Simulation summary

DFT (PBE) predicts that wurtzite CdSe in P63mc has a static permittivity of 12. Experiment gives CdSe (P63mc) a static permittivity of 10.2 (hexagonal).